{"compound": "interstitial H near the interface of amorphous SiO2 on amorphous InGaZnO4 (model 2)", "system": "distance to interface 1 = 3.1 Å, in a-InGaZnO4, CN(O) = 1 at q = +1, CN(Zn) = 1 at q = -1", "method": "HISS", "remark": "one site in one model; shallow levels aren't counted", "stable charge across the gap of amorphous InGaZnO4 [e]": 1}